Simulation summary

Crystal & Space group & Case & Functional & Remark & Result & measured \\
\hline
PdMn$_{2}$Si & Fm$\bar{3}$m, No. 225 & - & DFT-r2SCAN & - & average volume per atom 14.2 A^3/atom & - \\
ZnScO2 & P-4m2 & - & DFT-r2SCAN & - & net magnetization 0.00 μB per atom & - \\
AgNiSr & Cmcm, No. 63 & - & DFT-r2SCAN & - & E$_{form}$ 0.02 eV per atom & - \\
(3 1 2)-oriented Ga$_{2}$In$_{3}$Cu$_{3}$P$_{2}$S$_{6}$ surface & I$\bar{4}$2m, No. 121 & - & r2SCAN+rVV10 & may be polar & specific surface energy 0.88 J/m^2 & - \\
V$_{3}$NaO$_{6}$ & P6$_{3}$/m, No. 176 & compare: mixture & BEEF-vdW & - & DFT formation energy E$_{form}$ (BEEF-vdW) -2.278 eV per atom; σ(ΔE$_{f}$) over the BEEF-vdW ensemble 0.274 eV per atom; spread of ΔE = E − E(competing-phase mixture) 13 meV per atom; ensemble probability of stability against decomposition into its competing phases 0.00 % & - \\
Co$_{4}$LaCa$_{3}$N$_{4}$ & P$\bar{4}$2m, No. 111 & - & DFT-r2SCAN & - & D$_{calc}$ 4.97 g/cm3; signed distance to the hull of all other phases (positive above) 49 meV per atom; atomization energy per atom 4.76 eV per atom; Fermi-level density of states 0.40 per eV per atom & - \\
BeFeSi$_{2}$ & I$\bar{4}$m2, No. 119 & - & DFT-r2SCAN & - & D$_{calc}$ 4.38 g/cm3; atomization energy per atom 4.29 eV per atom; Fermi-level density of states 0.216 per eV per atom & - \\
TaSnCu$_{2}$Te$_{5}$ & P2, No. 3 & - & r2SCAN+rVV10 & - & net magnetization 0.00 μB per atom & - \\
Cu$_{5}$Te$_{2}$F & P$\bar{3}$m1, No. 164 & - & r2SCAN+rVV10 & - & D$_{calc}$ 6.89 g/cm3; signed distance to the hull of all other phases (positive above) 145 meV per atom; atomization energy per atom 3.57 eV per atom & - \\
HgV2O6 & Pbcn & - & DFT-r2SCAN & - & G 36 GPa; elastic modulus (E) 98 GPa & - \\
post-aragonite barium carbonate & - & - & DFT-r2SCAN & - & compression modulus 67 GPa & BaCO3 (witherite, Pnma): bulk modulus 50.4 GPa (single crystal, 298 K, high-pressure X-ray diffraction) \\
Ac$_{2}$RaO$_{4}$ & Fd$\bar{3}$m, No. 227 & - & DFT-HSE06 & - & net magnetization 0.00 μB per atom & - \\
TlCu$_{2}$As & I$\bar{4}$2d, No. 122 & - & r2SCAN+rVV10 & - & D$_{calc}$ 8.06 g/cm3; signed distance to the hull of all other phases (positive above) 216 meV per atom; atomization energy per atom 3.23 eV per atom; Fermi-level density of states 0.37 per eV per atom & - \\
Ti5Mn4 & R-3 & - & DFT-r2SCAN & - & largest site-resolved magnetic moment 2.60 Bohr magnetons; μ_0M_s 0.25 T; absolute DOS spin polarization at E$_{F}$ 63 % & - \\
Cr$_{5}$MnN$_{3}$ & Cm, No. 8 & - & DFT-PBEsol & - & compression modulus 283 GPa & - \\
Au$_{3}$YS$_{3}$ & Im$\bar{3}$, No. 204 & - & r2SCAN+rVV10 & - & calculated energy band gap 1.82 eV & - \\